| crystal | case | functional | remark | result |
|---|---|---|---|---|
| a bilayer of α-In2Se3 (fourfold side down) in AbBcA AcCbA stacking | sites lettered from the bottom, anions in capitals | r2SCAN+rVV10 | not checked against measurements; rough, as the gap is nearly or fully closed; a layer's own planes slip at some shifts, so it may keep its form only by symmetry | energy relative to AbBcA BaAcB stacking 95.00 meV per unit cell; interlayer distance between facing atomic planes 3.893 angstrom; ΔV (top vacuum − bottom vacuum) -2480.4 mV |
| a bilayer of α-In2Se3-type Ga2S3 (fourfold side down) midway between AbBcA BaAcB and AbBcA CbBaC stacking | sites lettered from the bottom, anions in capitals | optB86b-vdW | not checked against measurements; sensitive to the choice of valence shells | energy relative to AbBcA BaAcB stacking 15.77 meV per unit cell; interlayer distance between facing atomic planes 3.214 angstrom |
| bilayer of α-In2Se3-type In2S3 (fourfold side down) midway between AbBcA BaAcB and AbBcA CbBaC stacking | bottom-up stacking notation, uppercase anions | rev-vdW-DF2 | not checked against measurements; rough, as the gap is nearly or fully closed; a layer's own planes slip at some shifts, so it may keep its form only by symmetry; sensitive to the choice of valence shells | energy relative to AbBcA BaAcB stacking 21.02 meV per unit cell; interlayer distance between facing atomic planes 3.055 angstrom |
| a bilayer of α-In2Se3-type Ga2Se3 (fourfold side down) with its upper layer shifted 5/12 of the cell's long diagonal from AbBcA AcCbA stacking | sites lettered from the bottom, anions in capitals, AbBcA BaAcB is at 1/3 | r2SCAN+rVV10 | not checked against measurements | energy relative to AbBcA BaAcB stacking 8.24 meV per unit cell; interlayer distance between facing atomic planes 3.311 angstrom; ΔV (top vacuum − bottom vacuum) -2472.1 mV |